Relaxed structures from a DFT study of Mn on Ga's site at the perfect basal screw dislocation in GaN (P63mc)

They can include metastable forms and reference structures, such as a clean host or a free molecule. Learned potentials proposed many of the starting structures, and made any amorphous part.

The defect in the dipole's cell (Ga287MnN288, charge -1, net moment 5 μB), relaxed in r2SCAN:
576
Lattice="16.6421 -15.5336 1.5917 16.5744 15.5336 -1.592 0 0 12.7345" pbc="T T T"
N 23.261 7.455 -0.684
Ga 10.364 8.081 -0.622
N 12.205 7.447 -0.471
Ga 21.431 8.091 -0.516
N 21.432 10.048 -0.495
Ga 12.207 10.67 -0.485
N 21.427 4.873 -0.402
Ga 12.219 5.498 -0.414
N 17.735 7.459 -0.406
Ga 15.897 8.091 -0.397
N 15.897 10.041 -0.401
Ga 17.737 10.68 -0.397
N 15.902 4.865 -0.31
Ga 17.741 5.507 -0.321
N 17.733 12.631 -0.323
Ga 15.893 13.267 -0.299
N 12.203 2.261 -0.18
Ga 21.382 2.915 -0.205
N 17.721 2.275 -0.128
Ga 15.893 2.915 -0.141
N 15.928 -0.318 0.142
Ga 17.76 0.329 0.121
N 21.42 -0.347 0.226
Ga 12.241 0.315 0.184
N 3.861 2.273 0.207
Ga 29.736 2.912 0.178
N 17.771 -2.904 0.329
Ga 15.933 -2.267 0.302
Ga 23.228 0.335 0.323
N 25.993 2.247 0.322
N 12.248 -2.918 0.39
Ga 21.455 -2.281 0.431
N 10.43 -0.326 0.379
Ga 10.414 -2.272 0.531
N 23.295 -2.901 0.645
Ga 7.61 2.9 0.562
N 7.613 4.849 0.613
Ga 26.046 5.478 0.606
N 10.407 -5.497 0.651
Ga 23.309 -4.849 0.663
N 27.011 -5.504 0.945
Ga 6.701 -4.855 0.935
Ga 24.201 8.081 0.879
N 6.69 -2.895 0.963
N 24.218 4.848 0.976
Ga 9.443 5.488 0.967
N 9.43 7.439 0.955
Ga 27.015 -2.266 1.065
Ga 24.195 2.892 1.05
N 20.496 7.462 1.092
Ga 13.133 8.087 1.127
N 13.136 10.034 1.112
Ga 20.504 10.678 1.112
N 28.851 -2.919 1.204
Ga 4.854 -2.274 1.173
N 27.032 -0.325 1.22
N 9.392 2.245 1.246
N 13.145 4.858 1.202
Ga 20.503 5.509 1.187
N 14.972 7.453 1.195
Ga 18.66 8.094 1.179
N 18.662 10.046 1.187
Ga 14.973 10.676 1.193
Ga 6.645 0.347 1.316
N 18.659 4.874 1.279
Ga 14.981 5.502 1.268
N 14.972 12.625 1.277
Ga 18.657 13.267 1.276
N 4.839 -0.321 1.389
Ga 28.841 0.319 1.408
N 20.436 2.269 1.424
Ga 13.135 2.911 1.402
N 32.536 -0.317 1.452
Ga 1.147 0.328 1.478
N 14.966 2.27 1.467
Ga 18.632 2.922 1.452
N 15.002 -13.262 1.717
Ga 18.68 -12.613 1.748
N 18.674 -0.32 1.744
Ga 15.002 0.321 1.717
N 13.176 -0.324 1.791
Ga 20.501 0.335 1.765
N 28.811 2.264 1.762
Ga 4.795 2.924 1.838
N 18.7 -10.662 1.909
Ga 15.013 -10.032 1.913
N 15.01 -2.909 1.91
Ga 18.692 -2.267 1.916
Ga 26.977 2.906 1.915
N 13.182 -10.673 1.974
Ga 20.535 -10.022 1.998
N 15.011 -8.08 1.989
Ga 18.696 -7.439 2.009
N 18.698 -5.491 2.003
Ga 15.011 -4.859 1.993
N 20.526 -2.91 2.027
Ga 13.172 -2.273 1.956
Ga 9.446 0.315 1.962
N 6.59 2.239 2.025
N 20.535 -8.075 2.098
Ga 13.168 -7.45 2.054
N 13.174 -5.499 2.073
Ga 20.539 -4.857 2.08
N 24.287 -0.322 2.055
N 9.465 -8.094 2.224
N 9.464 -2.906 2.165
Ga 24.245 -2.257 2.249
N 26.997 4.852 2.162
Ga 6.664 5.488 2.194
Ga 24.236 -7.45 2.306
N 24.242 -5.498 2.278
Ga 9.473 -4.859 2.255
N 7.635 -5.492 2.507
Ga 26.079 -4.857 2.523
Ga 7.64 -2.26 2.544
N 23.267 7.443 2.494
N 26.071 -2.912 2.617
N 10.387 4.848 2.6
Ga 23.273 5.483 2.578
Ga 10.364 8.082 2.561
N 12.205 7.448 2.712
Ga 21.432 8.088 2.667
N 21.435 10.044 2.688
Ga 12.207 10.67 2.698
N 3.921 -2.902 2.765
Ga 29.774 -2.27 2.821
N 7.688 -0.315 2.757
Ga 26.046 0.324 2.82
N 23.192 2.24 2.802
Ga 10.377 2.905 2.836
N 21.428 4.875 2.78
Ga 12.219 5.499 2.77
N 17.734 7.46 2.778
Ga 15.896 8.092 2.787
N 15.898 10.042 2.783
Ga 17.737 10.68 2.787
N 15.901 4.866 2.874
Ga 17.74 5.509 2.864
N 17.734 12.631 2.86
Ga 15.894 13.267 2.884
N 2.078 -0.316 3.044
N 29.783 -0.322 2.984
Ga 3.902 0.337 3.029
N 12.203 2.261 3.004
Ga 15.886 2.916 3.048
Ga 21.4 2.919 2.958
Ga 31.605 0.323 3.061
N 17.711 2.275 3.065
N 17.759 -13.259 3.317
Ga 15.925 -12.618 3.321
N 15.924 -0.318 3.328
Ga 17.754 0.329 3.31
N 21.441 -0.322 3.406
Ga 12.241 0.315 3.368
N 3.862 2.273 3.389
Ga 29.742 2.913 3.361
N 15.941 -10.668 3.491
Ga 17.774 -10.025 3.506
N 17.768 -2.904 3.517
Ga 15.931 -2.268 3.487
Ga 23.251 0.355 3.495
N 26.003 2.253 3.512
N 21.465 -10.659 3.591
Ga 12.25 -10.036 3.589
N 17.774 -8.076 3.594
Ga 15.933 -7.442 3.581
N 15.936 -5.492 3.587
Ga 17.774 -4.853 3.586
N 12.247 -2.919 3.574
Ga 21.462 -2.269 3.615
N 10.43 -0.326 3.563
N 12.242 -8.083 3.653
Ga 21.467 -7.442 3.705
N 21.47 -5.492 3.688
Ga 12.245 -4.868 3.669
Ga 10.414 -2.271 3.715
Ga 7.61 2.901 3.746
Ga 10.398 -7.455 3.801
N 10.406 -5.5 3.833
Ga 23.31 -4.847 3.848
N 23.297 -2.897 3.83
N 7.613 4.85 3.796
Ga 26.052 5.488 3.798
N 23.303 -8.094 3.876
N 27.011 -5.502 4.128
Ga 6.701 -4.852 4.119
N 6.69 -2.894 4.147
N 9.43 7.439 4.139
Ga 24.202 8.081 4.063
Ga 27.017 -2.265 4.249
Ga 24.217 2.906 4.247
N 24.224 4.859 4.163
Ga 9.443 5.488 4.151
N 20.498 7.462 4.274
Ga 13.132 8.087 4.311
N 13.136 10.034 4.295
Ga 20.504 10.677 4.296
N 28.852 -2.918 4.387
Ga 4.854 -2.273 4.357
N 27.036 -0.323 4.4
N 9.392 2.246 4.43
N 13.144 4.858 4.385
Ga 20.503 5.51 4.373
N 14.972 7.454 4.379
Ga 18.661 8.094 4.362
N 18.662 10.046 4.37
Ga 14.973 10.676 4.376
Ga 6.645 0.347 4.5
N 18.662 4.874 4.461
Ga 14.98 5.503 4.452
N 14.975 12.625 4.46
Ga 18.657 13.267 4.46
N 4.838 -0.321 4.573
N 32.539 -0.318 4.634
Ga 28.846 0.32 4.591
N 20.464 2.276 4.592
Ga 13.132 2.911 4.587
Ga 18.645 2.922 4.63
Ga 1.149 0.328 4.661
N 14.962 2.27 4.653
N 15.005 -13.262 4.898
Ga 18.682 -12.612 4.93
N 18.685 -0.314 4.926
Ga 15 0.322 4.902
N 28.821 2.265 4.942
N 13.175 -0.324 4.976
Ga 20.513 0.343 4.951
Ga 4.795 2.924 5.022
N 18.701 -10.662 5.091
Ga 15.016 -10.03 5.096
N 15.01 -2.908 5.095
Ga 13.172 -2.273 5.14
Ga 18.695 -2.263 5.1
Ga 9.446 0.316 5.145
Ga 26.99 2.91 5.105
N 13.184 -10.672 5.156
Ga 20.536 -10.021 5.182
N 15.011 -8.079 5.173
Ga 13.169 -7.447 5.238
Ga 18.697 -7.437 5.192
N 18.7 -5.488 5.186
Ga 15.011 -4.858 5.177
N 20.531 -2.901 5.209
N 24.289 -0.308 5.232
N 6.59 2.24 5.209
N 20.536 -8.074 5.282
N 13.174 -5.497 5.256
Ga 20.541 -4.851 5.263
N 9.464 -2.907 5.348
N 27.003 4.856 5.347
N 9.466 -8.088 5.409
Ga 9.473 -4.86 5.437
Ga 24.247 -2.247 5.433
Ga 6.664 5.488 5.378
Ga 24.236 -7.449 5.49
N 24.242 -5.497 5.461
N 7.635 -5.493 5.689
Ga 26.079 -4.855 5.707
Ga 7.641 -2.259 5.728
N 23.267 7.448 5.675
Ga 10.364 8.082 5.744
N 26.071 -2.909 5.799
N 10.387 4.848 5.783
Ga 23.276 5.489 5.769
N 3.92 -2.902 5.948
N 7.688 -0.314 5.94
N 23.211 2.256 5.948
N 12.205 7.448 5.896
Ga 21.432 8.09 5.851
N 21.435 10.046 5.871
Ga 12.209 10.669 5.882
Ga 29.777 -2.27 6.005
Ga 26.054 0.329 6.003
Ga 10.377 2.905 6.02
N 21.429 4.881 5.963
Ga 12.219 5.499 5.954
Ga 17.739 5.509 6.047
N 17.734 7.46 5.96
Ga 15.896 8.092 5.97
N 15.897 10.042 5.966
Ga 17.736 10.68 5.971
N 17.733 12.631 6.044
Ga 21.413 2.926 6.14
N 15.901 4.866 6.057
Ga 15.893 13.267 6.069
N 2.077 -0.316 6.228
N 29.79 -0.324 6.164
Ga 3.901 0.338 6.213
Ga 31.611 0.324 6.243
N 12.202 2.261 6.189
N 17.717 2.277 6.242
Ga 15.89 2.916 6.228
N 17.763 -13.259 6.499
Ga 15.932 -12.617 6.502
N 15.929 -0.317 6.511
Ga 17.761 0.332 6.493
Ga 29.76 2.917 6.538
N 21.452 -0.313 6.589
Ga 12.241 0.316 6.552
N 3.862 2.273 6.573
N 15.943 -10.667 6.673
Ga 17.776 -10.024 6.689
N 17.771 -2.901 6.7
Ga 15.933 -2.266 6.671
N 10.43 -0.325 6.746
Ga 23.262 0.373 6.688
N 26.012 2.253 6.681
N 21.465 -10.659 6.775
Ga 12.255 -10.032 6.774
N 12.244 -8.079 6.836
N 17.775 -8.074 6.777
Ga 15.934 -7.441 6.765
N 15.937 -5.491 6.77
Ga 17.776 -4.85 6.77
N 12.247 -2.917 6.758
Ga 21.468 -2.26 6.8
Ga 21.467 -7.44 6.889
N 21.471 -5.49 6.871
Ga 12.246 -4.866 6.853
Ga 10.414 -2.271 6.899
Ga 7.609 2.901 6.93
Ga 10.4 -7.452 6.988
N 10.407 -5.497 7.016
Ga 23.311 -4.844 7.031
N 23.301 -2.895 7.012
N 7.613 4.85 6.98
Ga 26.053 5.49 6.985
N 23.303 -8.093 7.06
Ga 24.202 8.088 7.245
N 27.012 -5.503 7.311
Ga 6.701 -4.85 7.302
N 6.69 -2.893 7.33
N 24.227 4.863 7.342
Ga 9.443 5.488 7.335
N 9.43 7.439 7.322
Ga 27.021 -2.266 7.431
Ga 24.222 2.905 7.441
Ga 4.853 -2.273 7.54
N 20.495 7.465 7.456
Ga 13.133 8.086 7.495
Ga 18.659 8.095 7.545
N 13.136 10.033 7.479
Ga 20.503 10.679 7.48
N 28.856 -2.921 7.57
N 27.051 -0.331 7.573
N 9.391 2.246 7.614
N 13.145 4.858 7.569
N 18.659 4.877 7.643
Ga 14.981 5.503 7.636
Ga 20.502 5.513 7.558
N 14.973 7.453 7.563
N 18.661 10.047 7.553
Ga 14.972 10.676 7.56
N 14.973 12.625 7.645
Ga 18.656 13.267 7.644
Ga 6.645 0.347 7.684
N 4.838 -0.32 7.756
N 32.536 -0.317 7.82
Ga 1.147 0.328 7.846
Ga 28.856 0.321 7.77
N 14.965 2.271 7.835
N 20.459 2.284 7.765
Ga 13.135 2.911 7.77
Ga 18.646 2.925 7.81
N 15.018 -13.262 8.077
Ga 18.68 -12.613 8.115
N 18.692 -0.312 8.109
Ga 15.002 0.323 8.085
Ga 20.524 0.354 8.135
N 28.851 2.264 8.109
N 13.176 -0.323 8.158
Ga 4.794 2.924 8.206
N 13.189 -10.669 8.338
N 18.7 -10.662 8.275
Ga 15.019 -10.028 8.279
N 15.01 -2.908 8.278
Ga 13.172 -2.273 8.323
Ga 18.7 -2.26 8.283
Ga 9.445 0.316 8.329
Ga 27.019 2.903 8.271
Ga 20.536 -10.022 8.365
N 15.014 -8.078 8.356
Ga 13.171 -7.446 8.422
Ga 18.698 -7.437 8.376
N 13.175 -5.496 8.439
N 18.702 -5.487 8.37
Ga 15.012 -4.857 8.361
Ga 20.543 -4.848 8.446
N 20.535 -2.898 8.391
N 24.313 -0.318 8.409
N 6.589 2.24 8.392
N 20.536 -8.074 8.464
N 9.464 -2.904 8.531
N 27.008 4.857 8.526
N 9.467 -8.084 8.591
N 24.243 -5.497 8.643
Ga 9.474 -4.857 8.621
Ga 24.253 -2.247 8.616
Ga 6.664 5.487 8.561
Ga 24.236 -7.449 8.673
N 23.262 7.465 8.849
N 7.636 -5.487 8.87
Ga 26.081 -4.856 8.89
Ga 7.64 -2.26 8.912
Ga 10.364 8.081 8.928
N 26.076 -2.913 8.982
N 23.189 2.228 9.05
N 10.388 4.848 8.967
Ga 23.278 5.498 8.953
Ga 21.43 8.093 9.033
N 3.92 -2.901 9.131
N 7.687 -0.314 9.124
N 21.427 4.886 9.143
Ga 12.219 5.498 9.137
N 12.205 7.448 9.08
N 17.734 7.46 9.145
N 21.432 10.05 9.055
Ga 12.208 10.668 9.066
Ga 29.774 -2.27 9.19
Ga 26.083 0.334 9.176
Ga 10.377 2.905 9.203
N 15.902 4.866 9.241
Ga 17.741 5.509 9.231
Ga 15.896 8.092 9.154
N 15.897 10.042 9.15
Ga 17.736 10.68 9.154
N 17.733 12.631 9.228
Ga 21.434 2.931 9.311
Ga 15.892 13.267 9.252
N 2.077 -0.316 9.413
N 29.783 -0.323 9.354
Ga 3.901 0.337 9.398
Ga 31.605 0.323 9.43
N 12.203 2.261 9.371
N 17.72 2.277 9.424
Ga 15.893 2.916 9.412
N 17.761 -13.259 9.685
Ga 15.928 -12.619 9.69
N 15.93 -0.317 9.693
Ga 12.241 0.316 9.735
Ga 17.762 0.331 9.673
Ga 29.744 2.909 9.73
N 21.465 -0.311 9.772
Ga 23.279 0.4 9.84
N 26.087 2.215 9.799
N 3.861 2.273 9.758
N 15.942 -10.668 9.859
Ga 17.775 -10.025 9.873
Ga 15.934 -7.441 9.949
N 12.248 -2.917 9.941
N 17.771 -2.902 9.881
Ga 15.934 -2.266 9.853
N 10.43 -0.326 9.93
N 21.464 -10.659 9.959
Ga 12.255 -10.033 9.957
N 12.247 -8.079 10.019
N 17.775 -8.076 9.96
N 15.937 -5.491 9.954
Ga 12.246 -4.866 10.037
Ga 17.776 -4.851 9.952
Ga 21.474 -2.258 9.982
Ga 21.467 -7.443 10.071
N 21.472 -5.493 10.052
Ga 10.414 -2.272 10.083
Ga 7.609 2.9 10.113
N 23.303 -8.095 10.243
Ga 10.402 -7.449 10.171
N 10.408 -5.494 10.198
Ga 23.311 -4.847 10.214
N 23.303 -2.898 10.194
N 7.613 4.849 10.164
Ga 26.035 5.49 10.161
Ga 24.202 8.071 10.429
N 27.012 -5.504 10.496
Ga 6.701 -4.854 10.488
N 6.69 -2.894 10.514
N 24.22 4.931 10.512
Ga 9.443 5.487 10.518
N 9.43 7.438 10.506
Ga 27.016 -2.27 10.619
N 20.498 7.463 10.641
Ga 4.854 -2.274 10.724
Mn 24.236 2.858 10.687
Ga 20.506 5.507 10.74
N 14.973 7.453 10.746
Ga 13.133 8.086 10.679
Ga 18.662 8.094 10.729
N 13.136 10.033 10.664
N 18.661 10.046 10.737
Ga 14.972 10.676 10.744
Ga 20.503 10.679 10.664
N 28.854 -2.922 10.755
N 27.037 -0.338 10.779
N 9.392 2.245 10.797
N 13.145 4.858 10.753
N 18.662 4.874 10.828
Ga 14.982 5.502 10.819
N 14.972 12.625 10.829
Ga 18.656 13.267 10.827
N 4.838 -0.321 10.94
Ga 6.645 0.346 10.868
N 20.471 2.277 10.948
N 32.535 -0.318 11.005
Ga 1.146 0.328 11.03
Ga 28.838 0.32 10.961
N 14.966 2.27 11.018
Ga 13.135 2.911 10.953
Ga 18.654 2.921 10.991
N 15.009 -13.263 11.267
Ga 18.68 -12.613 11.3
N 13.176 -0.323 11.342
N 18.688 -0.315 11.289
Ga 15.002 0.322 11.267
Ga 20.522 0.342 11.312
N 28.816 2.264 11.313
Ga 4.794 2.924 11.39
Ga 26.963 2.897 11.433
N 13.185 -10.674 11.525
N 18.7 -10.662 11.46
Ga 15.015 -10.032 11.464
Ga 20.535 -10.022 11.549
N 15.012 -8.08 11.54
Ga 15.011 -4.858 11.544
N 15.011 -2.909 11.46
Ga 13.173 -2.273 11.507
Ga 18.698 -2.264 11.464
Ga 9.446 0.315 11.513
N 20.536 -8.075 11.648
Ga 13.169 -7.449 11.606
Ga 18.696 -7.439 11.559
N 13.174 -5.498 11.624
N 18.699 -5.491 11.552
Ga 20.541 -4.855 11.626
N 20.531 -2.909 11.566
N 24.288 -0.318 11.613
N 6.59 2.239 11.576
N 9.464 -2.908 11.716
N 26.997 4.845 11.709
Ga 6.664 5.487 11.745
N 9.475 -8.076 11.773
N 24.241 -5.499 11.828
Ga 9.472 -4.863 11.805
Ga 24.246 -2.252 11.799
Ga 24.235 -7.451 11.857
N 7.635 -5.495 12.057
Ga 26.079 -4.859 12.075
Ga 7.641 -2.261 12.096
Ga 23.278 5.483 12.111
N 26.07 -2.916 12.17
N 10.388 4.848 12.151
N 3.92 -2.9 12.316
N 7.688 -0.315 12.308
Ga 29.774 -2.27 12.372
Ga 26.038 0.32 12.37
N 23.114 2.175 12.436
Ga 10.378 2.904 12.387
N 29.782 -0.323 12.538
N 2.077 -0.316 12.596
Ga 3.901 0.337 12.581
Ga 31.603 0.323 12.613
N 17.759 -13.259 12.869
Ga 15.925 -12.619 12.875
N 15.941 -10.669 13.043
N 21.464 -10.66 13.143
Ga 12.247 -10.04 13.138
Ga 17.774 -10.026 13.057
N 17.774 -8.077 13.144
Ga 15.933 -7.443 13.132
N 15.936 -5.493 13.138
Ga 17.775 -4.853 13.135
N 12.244 -8.085 13.204
N 21.469 -5.493 13.237
Ga 12.245 -4.867 13.221
Ga 21.466 -7.443 13.255
N 23.302 -8.094 13.427
Ga 10.4 -7.453 13.353
